Computed values

L12 NiFe₃
functional: DFT (r2SCAN)
average DOS within approximately ±0.2 eV of the Fermi level: 1.003 states/eV per atom
average Fermi velocity: 3.161 10⁵ m/s
spin polarization near the Fermi level: -75.28 %
maximum site-projected spin moment: 2.880 μB

HfSnS2Se2 (space group P3m1), at 4 GPa
functional: MACE-MPA-0+D3(BJ) (machine-learned potential)
remark: without LO-TO splitting
highest phonon wavenumber at q = 0 (without LO–TO splitting): 339 1/cm